Computed values

| Compound | Symmetry | System | Method | Remark | Formation energy from the elements [eV atom⁻¹] |
|---|---|---|---|---|---|
| HgSbAs | C2/m | - | SevenNet-0 (machine-learned potential) | doubtful: it includes the strain energy of another functional's geometry | 0.08 |
| ordered BaCl$_{1.5}$Br$_{0.5}$ | P-3m1 | - | r2SCAN | - | -2.78 |
| Pd3Pt2Ni3 | R3m | spins ferromagnetic | PBEsol | - | 0.01 |
| Bi2HfN2S2 | I4/mmm | - | r2SCAN | doubtful: it includes the strain energy of another functional's geometry | -0.50 |
| ordered ZnTe$_{0.4}$S$_{0.2}$Se$_{0.4}$ | P1 | P1-type order, 61% pairs of dissimilar atoms | HSE06 | - | -0.77 |
| HfYGe | P4/nmm | - | r²SCAN+SOC | doubtful: it includes the strain energy of another functional's geometry | -0.76 |
| AlPbRh$_{4}$Sc$_{2}$ | P4/mmm | - | HSE06 | - | -1.09 |
| TaSn2 | Fddd | - | LDA | doubtful: it includes the strain energy of another functional's geometry | -0.09 |
| AuPtBa$_{4}$ | C2/m | - | MACE-MPA-0 (machine-learned potential) | - | -0.58 |
| ordered NbW$_{0.5}$Mo$_{0.5}$Co$_{4}$ | P3m1 | - | r²SCAN+rVV10 | doubtful: a missing or small moment may come from starting with too little spin, or none | 0.09 |
| Co$_{11}$Ir | P-62m | - | SevenNet-l3i5 (machine-learned potential) | - | 0.00 |
| zircon-type scandium vanadate | - | - | vdW-DF-C09 | doubtful: it includes the strain energy of another functional's geometry | -3.27 |